Computed values

compound & system & functional & remark & result \\
\hline
Ni(cyclo[CCHCHCHCH])(NO) adsorbed on Ni/Si-terminated NiSi(111) & - & rev-vdW-DF2 & some starts fell apart, so it may be short-lived & d_Ni–N of the adsorbed species 2.05 Å; d_N–O of the adsorbed species 1.52 Å \\
Si-terminated NiSi$_2$(111) slab carrying adsorbed Ni(CH$_3$CH(CH$_3$)NC(CH$_2$)NCH(CH$_3$)CH$_3$) & - & rev-vdW-DF2 & - & d_Ni–N of the adsorbed species 2.11 Å \\
Ni(CH3N(CH2)CH2CH(CH3)O)(dmap) adsorbed on Ni-terminated δ-Ni2Si(100) (axes b < a < c) & dmap: 1-dimethylamino-2-propoxide & rev-vdW-DF2 & - & d_Ni–N of the adsorbed species 2.03 Å; longest carbon-nitrogen bond length in the adsorbate 1.49 Å; max. C-C bond length (adsorbate) 1.53 Å; longest carbon-oxygen bond length in the adsorbate 1.45 Å; d_Ni–O of the adsorbed species 2.01 Å \\